Simulation summary

| Compound | Space group | Functional | Result |
|---|---|---|---|
| CmWN3 | Ama2, no. 40 | r2SCAN | hole mass (along c) 3.0 m_e; hole mass (along a) 4.8 m_e; hole mass (along b) 36 m_e |
| PRbSSe2 | Immm, no. 71 | r2SCAN+rVV10 | hole mass (along a) 0.36 m_e; hole mass (along c) 1.6 m_e; hole mass (along b) 11 m_e |
| AlC3Hf2Ta2 | P63/mmc, no. 194 | r2SCAN | electrons per atom (filled shells, Hf 5d) 2.8; electrons per atom (filled shells, Ta 5d) 3.9; band centre from the Fermi level (filled shells, Ta 5d) -3.16 eV; electrons per atom (filled shells, Al 3p) 2.2; band centre from the Fermi level (filled shells, Al 3p) -3.06 eV; electrons per atom (filled shells, C 2p) 3.3 |
| Ag3Ba2In | Cm, no. 8 | r2SCAN | elastic constant (C44) 11.8 GPa; elastic constant (C55) 11.6 GPa; elastic constant (C66) 15.6 GPa; elastic constant (C15) 3.2 GPa; elastic constant (C25) 3.5 GPa; elastic constant (C35) 0.0 GPa |
| Co2RuSc8 | C2/m, no. 12 | r2SCAN | states at the Fermi level 1.05 per eV per atom |
| Mn2Au8Zn | C2/m | r2SCAN | calculated band gap with spin-orbit coupling 0.00 eV |
| Ge2KO9V3 | P63/mmc, no. 194 | r2SCAN+U | mean Bader charge (K) 0.89 e; mean Bader charge (Ge) 2.49 e; mean Bader charge (V) 1.96 e; mean Bader charge (O) -1.30 e |
| BaBi2Pd2 | P4/nmm, no. 129 | r2SCAN+rVV10 | unscreened plasma energy of free electrons 3.98 eV; least unscreened plasma energy over polarisations 1.79 eV; lowest plasmon 10.64 eV; plasmonic quality −ε1/ε2 at 633 nm 0.68; sunlight absorbed by an opaque piece 43 %; daylight through a 10 nm film 56 % |
| BF7N2OS2 | P21/m, no. 11 | r2SCAN+rVV10 | mean electron mass 1.30 electron masses |
| HgRbS3Y | Cmcm, no. 63 | r2SCAN+rVV10 | energy of formation -1.50 eV per atom |
| CuF6HgK2 | I4/m, no. 87 | r2SCAN | sizes of spin moments (with spin-orbit coupling, Cu) 0.76 μB; net spin moment (with spin-orbit coupling) 1.00 μB per formula unit |
| Mo3Mn3B8 | Pmm2 | r2SCAN | nearest neighbours (B–B) 1.79 Å; nearest neighbours (Mn–B) 2.15 Å; nearest neighbours (Mo–B) 2.27 Å |